Relaxed structures from a DFT study of N on O's site near the interface of amorphous Al2O3 on amorphous InGa3Zn2O8

They can include metastable forms and reference structures, such as a clean host or a free molecule. Learned potentials proposed many of the starting structures, and made any amorphous part.

A periodic cell (Al104Ga60In20NO315Zn40, charge +2, net moment 1 μB), relaxed in HSE06:
540
Lattice="11 11 0 -11 11 0 0 0 25.3497" pbc="T T T"
O -3.108 9.365 0.222
O 7.873 9.415 0.24
Ga -2.633 3.999 0.301
O 0.318 9.918 0.277
Ga -2.622 15.005 0.324
O 0.313 20.94 0.279
In 2.54 3.907 0.43
In 2.562 14.905 0.426
O 5.57 7.202 0.571
Zn -3.431 11.306 0.641
O -5.37 7.177 0.724
Zn 7.545 11.344 0.66
Zn -7.365 11.695 0.696
Zn 3.639 11.693 0.694
Ga -1.385 9.104 0.93
Ga -1.389 20.12 0.922
Ga 3.486 7.353 0.975
Ga -5.453 16.248 0.967
Ga 5.558 16.235 0.964
Ga 3.469 18.337 1.008
O -1.995 5.536 1.145
O 3.701 5.475 1.117
O 1.568 7.751 1.17
O -5.168 14.204 1.185
O 5.821 14.194 1.193
O -1.991 16.532 1.161
O 3.704 16.467 1.151
O 1.547 18.752 1.21
In 0.039 6.227 1.264
In 0.034 17.229 1.265
O -1.994 2.893 1.625
O -1.974 13.876 1.61
Zn -0.054 2.918 1.709
O -7.69 10.127 1.739
O 3.321 10.115 1.736
O -7.968 13.315 1.678
O 3.005 13.306 1.682
Zn -0.023 13.9 1.689
O 0.387 1.039 1.771
O 0.377 12.016 1.759
Zn -9.537 9.712 1.909
Zn 1.471 9.709 1.903
O -1.988 10.566 2.123
O 9.017 10.575 2.134
O -4.692 11.366 2.14
O 6.303 11.372 2.177
O 0.822 4.505 2.322
O -1.09 7.823 2.326
O 0.797 15.502 2.333
O -1.102 18.834 2.325
Ga -4.931 13.1 2.603
Ga 6.059 13.109 2.621
O 3.979 7.819 2.745
O -4.981 5.512 2.794
Zn -2.655 6.428 2.791
O -7.035 7.828 2.762
O -4.992 16.555 2.773
Zn -2.658 17.436 2.796
O 7.259 8.025 3.028
O -3.725 8.017 3.07
Ga -0.697 11.399 3.149
Ga 10.31 11.406 3.152
Zn -2.291 3.652 3.343
Ga -5.352 7.293 3.32
Zn -2.257 14.638 3.336
Ga 5.645 7.322 3.375
In -3.692 10.027 3.438
In 7.316 10.028 3.44
Ga -7.123 9.886 3.453
Ga 3.884 9.888 3.454
Ga -8.143 13.029 3.458
Ga 2.852 13.029 3.467
O 0.399 9.861 3.596
O 0.398 20.866 3.603
O -6.316 13.553 3.847
O 0.96 6.746 3.856
O -3.696 13.434 3.926
O 4.672 13.554 3.863
Zn -6.197 15.591 3.9
Zn 4.793 15.593 3.921
O 0.958 17.746 3.873
Ga -0.269 8.107 3.968
O 7.288 13.439 3.952
Ga -0.27 19.109 3.965
Ga 1.303 4.837 4.077
O -8.106 11.367 4.132
O 2.895 11.361 4.131
Ga 1.289 15.836 4.084
O -0.995 1.867 4.286
O -2.297 5.25 4.321
Zn 2.813 7.155 4.266
O -0.991 12.872 4.276
O -2.302 16.242 4.309
Zn 2.814 18.154 4.287
O 5.456 9.738 4.374
O -5.548 9.773 4.373
O 1.794 2.979 4.565
O 1.782 13.973 4.573
O 3.134 5.244 4.653
O 3.12 16.236 4.672
O -2.351 10.683 4.926
O 8.638 10.678 4.941
O -8.014 8.928 5.004
O 2.988 8.921 5
O -5.814 7.225 5.144
Zn 1.635 10.346 5.128
Zn -9.363 10.352 5.13
O 5.194 7.224 5.178
Ga -2.692 12.515 5.219
Ga 8.305 12.51 5.229
O -0.971 8.026 5.627
Ga -5.52 13.455 5.562
Ga 5.484 13.458 5.575
O -5.09 15.259 5.609
O 5.901 15.264 5.63
O -0.975 19.02 5.625
O 0.534 4.712 5.803
O 0.53 15.708 5.814
Zn -0.326 2.946 5.887
Zn -0.31 13.931 5.889
Ga -6.353 8.852 5.951
Ga 4.635 8.851 5.972
O -4.354 12.159 6.112
O 6.644 12.158 6.136
In -3.213 4.999 6.22
In -3.202 15.99 6.213
Zn 4.79 5.851 6.411
Zn 4.786 16.885 6.415
O -2.257 2.861 6.5
In 2.43 3.852 6.525
O -2.252 13.859 6.499
In 2.439 14.861 6.525
Zn -0.259 6.339 6.582
Zn -0.256 17.338 6.592
In -1.895 9.572 6.692
In 9.093 9.559 6.696
O 0.588 10.302 6.692
O -6.955 13.441 6.73
O 4.043 13.442 6.74
O 0.597 21.295 6.697
O -6.459 10.443 6.97
O 4.534 10.443 6.984
O -3.914 9.173 7.213
O 7.072 9.163 7.221
O 0.939 2.483 7.443
Ga -4.692 10.818 7.375
Ga 6.302 10.813 7.397
O -1.814 5.723 7.47
O 1.313 7.08 7.464
O 0.951 13.483 7.454
O -1.817 16.722 7.472
O 1.32 18.064 7.485
O 3.607 5.086 7.725
O -4.701 6.016 7.651
O -6.779 8.039 7.747
O 3.62 16.089 7.735
O -4.702 16.994 7.654
O 4.213 8.045 7.769
Ga 0.847 8.767 7.788
Zn -9.524 11.614 7.771
Zn 1.485 11.606 7.78
Ga 0.855 19.757 7.785
O 8.833 11.248 8.075
O -2.153 11.259 8.074
Ga -6.569 12.905 8.439
O -0.9 8.864 8.475
Ga 4.431 12.921 8.453
In -2.972 13.213 8.481
In 8.014 13.209 8.471
O -0.897 19.85 8.459
Ga -7.146 9.771 8.631
Zn 2.863 6.705 8.671
Ga 3.851 9.782 8.656
O -4.885 12.16 8.693
O 6.107 12.161 8.712
Zn 2.865 17.702 8.711
In -4.837 7.822 8.77
In 6.161 7.812 8.775
O -8.954 9.493 8.926
O 2.031 9.529 8.918
O -7.867 11.724 8.872
O 3.137 11.74 8.892
Ga -5.561 15.82 8.944
Ga 5.423 15.833 8.932
O -3.901 3.988 9.044
O -3.888 14.98 9.082
Ga 0.344 2.738 9.219
Zn -2.237 5.115 9.231
Ga 0.356 13.746 9.223
Zn -2.237 16.125 9.242
O -1.382 3.201 9.513
O -1.367 14.21 9.532
O -5.541 9.69 9.612
O 5.465 9.693 9.621
O -6.529 14.288 9.637
O 0.247 0.865 9.682
O 0.245 11.876 9.697
O 4.471 14.3 9.655
O 1.591 3.951 9.82
Ga -1.412 10.929 9.775
Ga 9.583 10.932 9.774
O -6.18 6.3 9.947
O 4.847 6.291 9.947
Ga -1.523 7.906 9.91
O 1.588 14.957 9.859
Ga -1.514 18.898 9.897
O -3.24 7.311 9.968
O -3.231 18.3 9.963
O -0.965 6.232 10.372
Zn -9.081 11.026 10.357
Zn 1.919 11.075 10.376
O -0.947 17.231 10.364
O 2.076 6.933 10.59
Zn -4.722 11.221 10.553
Zn 6.276 11.231 10.575
O -2.793 11.993 10.561
O 8.203 11.986 10.561
O 2.083 17.905 10.661
Ga 3.059 3.335 10.806
Ga 3.07 14.355 10.834
O -1.227 9.469 10.984
O -1.205 20.462 10.966
In 0.733 5.419 11.148
In 0.712 16.404 11.201
O -8.062 9.786 11.375
O 2.953 9.821 11.355
O -8.576 12.749 11.523
O 2.433 12.775 11.561
In -1.893 2.578 11.653
Zn -3.17 6.286 11.732
Ga 4.429 6.35 11.742
In -1.877 13.578 11.659
Zn -3.171 17.316 11.755
Ga 4.416 17.358 11.751
Ga 2.166 8.289 11.86
Ga 2.163 19.265 11.936
O -0.066 3.562 11.957
O 3.522 4.667 12.008
O -5.7 11.999 12.044
O -0.044 14.523 12.026
O -2.844 4.418 12.145
O 5.327 11.991 12.099
O 3.55 15.662 12.052
O -2.753 15.463 12.169
O -4.937 6.882 12.396
O 6.054 6.89 12.417
Zn -7.339 11.133 12.544
Zn 3.673 11.152 12.55
O -0.718 1.092 12.809
Ga 1.065 1.529 12.806
Ga -1.164 9.076 12.83
Ga -1.169 20.076 12.807
O 3.463 7.462 12.929
O -0.702 12.101 12.856
Ga 1.079 12.574 12.855
O -2.507 7.809 12.963
O 0.619 8.314 12.981
O 3.487 18.45 12.979
O -2.543 18.854 12.951
O 0.595 19.293 13.043
O 0.671 5.63 13.281
O 0.56 16.624 13.318
Ga -4.816 12.858 13.362
Ga -4.272 8.215 13.519
O -9.065 11.055 13.524
Ga 6.192 12.785 13.475
Ga 6.707 8.225 13.57
O 1.983 11.096 13.555
O -2.978 13.119 13.61
O 8.032 13.079 13.639
O -5.018 14.668 13.599
Al 0.05 4.051 13.668
Zn 4.105 4.11 13.723
O -4.419 10.01 13.748
O 5.986 14.602 13.733
Al -0.002 15.041 13.745
Al -3.196 4.057 13.838
O 6.542 10.016 13.846
Al -3.194 15.088 13.834
Zn 4.127 15.118 13.773
O 1.267 2.841 14.039
O 1.234 13.855 14.135
Al 0.721 7.05 14.264
Al 0.644 18.017 14.331
O -1.292 10.019 14.407
O 9.677 10.011 14.383
O -1.458 4.04 14.571
Ga -1.559 11.942 14.579
Ga 9.431 11.943 14.564
Al 3.752 7.49 14.727
O -1.494 15.025 14.7
O -3.502 5.581 14.794
Al -7.277 7.476 14.801
O -3.5 16.602 14.784
O 4.166 5.683 14.962
O -5.498 12.328 15.047
O 4.211 16.698 15.023
O -5.223 7.594 15.076
O 5.693 7.595 15.073
O -7.677 9.27 15.073
O 3.368 9.27 15.119
Al -9.05 10.433 15.146
Al 2.023 10.481 15.175
O 5.54 12.305 15.19
O 2.107 6.81 15.286
O -0.658 7.283 15.301
Al -4.513 10.828 15.274
O 2.08 17.771 15.271
O 3.271 3.388 15.445
Al 6.5 10.774 15.404
O -0.752 18.224 15.372
O 3.326 14.413 15.5
Al -5.116 5.779 15.623
Al -5.151 16.777 15.555
Al -2.221 6.495 15.708
Al 1.445 2.488 15.805
Al 2.551 5.094 15.82
Al -1.116 19.966 15.842
O -0.452 1.905 15.862
Al -1.036 8.992 15.887
O 8.106 11.339 15.934
O -2.931 11.393 15.882
Al 1.453 13.532 15.892
Al 2.602 16.124 15.897
Al -2.343 17.47 15.88
O 0.675 9.673 16.047
O -8.745 11.921 16.029
O -0.504 12.906 15.958
O 0.851 4.266 16.074
O -2.709 8.219 16.08
O 2.284 11.966 16.08
Al -6.227 13.646 16.084
O 0.606 20.624 16.066
Al 4.829 13.692 16.174
O 0.936 15.304 16.186
O -2.767 19.214 16.184
O -5.212 15.072 16.345
Al -1.111 3.59 16.355
O -5.255 9.787 16.458
Al -1.272 14.512 16.471
O 5.854 15.124 16.496
O 5.782 9.738 16.619
Al -4.398 8.206 16.711
Al 4.096 9.332 16.742
Al -6.921 9.359 16.682
O -2.815 2.902 16.899
O -1.931 5.203 16.916
O -6.874 7.661 17.015
Al 6.583 8.105 16.951
O -2.946 13.883 17.068
O -2.082 16.152 17.128
O -4.326 17.28 17.104
O -4.248 6.367 17.156
O 4.18 7.664 17.178
Al -3.606 4.435 17.334
Al 8.08 12.257 17.447
Al -3.852 15.443 17.417
Al -2.956 12.184 17.471
O 2.685 5.263 17.563
O -8.075 10.174 17.618
O -6.624 12.862 17.571
O 2.765 16.329 17.642
O 2.957 10.204 17.659
O 4.365 12.989 17.687
O 1.625 2.519 17.776
Al 1.174 9.646 17.776
O 1.615 13.539 17.838
Al 1.161 20.606 17.788
Al -8.26 11.994 17.881
Al 2.756 12.039 17.932
Al 2.855 6.936 18.045
O -0.589 3.488 18.198
Al 1.222 4.332 18.191
O 1.463 7.976 18.203
O -0.723 9.139 18.163
O -4.379 11.488 18.245
O -0.616 14.486 18.236
Al 1.291 15.374 18.182
Al 2.983 18.002 18.172
O 6.625 11.738 18.306
O 1.515 18.971 18.275
O -0.708 20.108 18.303
O -4.086 8.519 18.441
Al 0.033 1.827 18.532
O -1.569 11.831 18.519
O 9.48 11.866 18.453
O 0.249 16.814 18.533
O 0.226 5.766 18.57
O 7.04 8.685 18.596
O -10.029 11.194 18.608
O 0.971 11.211 18.621
Al 0.01 12.819 18.578
Al -1.436 5.086 18.915
Al -3.665 6.82 18.908
Al -0.18 7.465 18.943
Al -1.306 16.118 18.891
Al -0.122 18.49 19.024
O -3.379 4.783 19.059
O -1.92 6.881 19.067
Al -5.751 12.438 19.066
Al 5.217 12.665 19.227
O -1.972 17.802 19.243
N -4.391 15.149 19.277
Al -4.487 10.029 19.355
Al -1.442 10.267 19.386
Al 6.501 10.255 19.374
Al 9.597 10.363 19.39
O -7.475 11.892 19.62
O -4.766 13.922 19.65
O 3.407 6.727 19.705
O -6.12 9.382 19.745
O 3.448 11.992 19.685
O 4.92 9.388 19.812
O 3.561 17.844 19.815
Al -3.431 18.551 19.857
O 1.908 4.207 20.016
O 1.921 15.304 20.039
O -4.949 6.419 20.066
O 5.997 6.659 20.114
O 6.113 13.915 20.192
O 0.543 1.882 20.254
O -2.948 10.047 20.257
O 8.07 10.365 20.25
O 0.55 12.903 20.29
Al 4.651 7.775 20.395
Al -9.923 11.149 20.484
Al 1.095 11.16 20.498
Al 6.26 15.695 20.531
O -8.82 9.729 20.6
O 2.242 9.755 20.616
O 5.733 11.518 20.582
O -5.109 11.64 20.555
O -1.179 15.716 20.622
O -1.118 4.766 20.653
O 0.258 7.531 20.677
Al -5.969 7.812 20.678
Al -7.17 10.451 20.675
Al 3.904 10.582 20.697
O 0.28 18.489 20.742
Al 2.905 5.434 20.768
O -0.461 10.35 20.816
Al -4.954 16.083 20.825
Al 3.033 16.498 20.798
O -0.477 21.367 20.866
Al 1.366 3.023 21.231
Al 1.405 14.071 21.212
O 4.398 4.587 21.338
O 4.455 15.596 21.368
Al 0.1 5.868 21.509
Al 1.783 8.182 21.544
O 7.418 8.186 21.465
Al 6.727 12.742 21.566
Al 0.161 16.822 21.55
Al 1.851 19.149 21.575
O -4.607 8.461 21.672
Al -4.195 12.54 21.754
O 1.854 6.242 21.909
O 3.699 8.132 21.853
O -7.295 8.218 21.917
Al -3.31 9.528 21.927
Al 7.975 9.733 21.927
O 1.913 17.241 21.949
O -3.701 4.916 22.038
O -2.603 13.38 22.022
O 8.4 13.416 21.999
Al -2.017 4.273 22.108
Al -2.017 15.28 22.115
O -3.696 15.973 22.082
O -8.215 13.494 22.243
O 1.12 11.408 22.296
O -9.831 11.455 22.266
O 2.76 13.499 22.267
O 0.462 3.958 22.389
O 0.448 15.003 22.364
O -6.973 10.958 22.451
O 4.002 10.963 22.497
Al -0.281 10.222 22.628
O 7.08 11.097 22.706
Al -6.766 14.395 22.668
Al 4.242 14.409 22.663
Al -0.172 21.278 22.69
O -1.134 6.005 22.808
O -1.798 9.088 22.77
O -3.955 11.031 22.783
O -5.234 13.543 22.787
O -1.143 17.019 22.784
O 5.726 13.465 22.861
O -1.653 20.243 22.941
O 0.913 8.846 23.043
Al -8.376 11.873 23.049
Al 2.578 11.869 23.057
O 0.993 19.879 23.066
O 5.176 6.364 23.239
Al -4.328 5.792 23.447
O -5.923 6.343 23.442
Al 4.324 7.844 23.455
Al -6.695 7.867 23.507
Al -5.574 10.74 23.548
Al 5.479 10.826 23.503
Al -4.245 16.846 23.535
Al -1.621 18.541 23.54
Al -1.654 7.486 23.577
Al 8.866 12.853 23.622
Al -2.101 12.853 23.657
O -0.889 11.592 23.94
O 10.168 11.682 23.942
O -1.627 3.666 23.98
O 5.544 9.102 23.955
O -1.629 14.671 23.968
Al 0.152 4.029 24.08
O -3.324 7.123 24.056
Al 0.161 15.011 24.073
O -3.256 18.161 24.127
O -5.552 9.109 24.188
O -6.848 14.508 24.416
O 4.133 14.475 24.429
O 3.002 8.002 24.597
O -8.794 11.605 24.699
O 2.203 11.588 24.714
O 2.983 18.995 24.657
O -4.254 4.619 24.843
Al 1.163 8.405 24.782
Al -5.203 13.598 24.757
Al 5.795 13.584 24.763
Al 1.17 19.414 24.804
O 5.231 11.837 24.919
O -5.822 11.884 24.859
O -3.397 12.937 24.853
O 7.613 12.949 24.865
O -4.236 15.643 24.867
O 1.013 5.233 24.992
O -0.62 7.725 24.994
O 1.013 16.195 25.008
O -0.597 18.718 24.991
O 0.666 2.687 25.122
Al -4.325 8.19 25.093
Al 6.685 8.256 25.051
O 0.622 13.637 25.079
Al 0.521 0.82 25.278
Al 0.511 11.776 25.265
